Calculated properties

Formula  System  Theory  Remark  Quadrupole coupling C_Q of ¹⁷O [MHz]
low-density amorphous InGaZnO4 (4.75 g/cm³)  O atom (bonded to 2 Ga and 1 Zn; 3.43 Å from the defect) at an O vacancy (charge 0; the missing O was bonded to 2 In, 1 Ga and 1 Zn; nearest metals Ga at 2.0 Å, Zn at 2.5 Å, In at 2.6 Å, In at 2.9 Å and Zn at 3.3 Å)  LAK on r2SCAN geometries  such values missed their lab check; a learned potential made the glass  4.10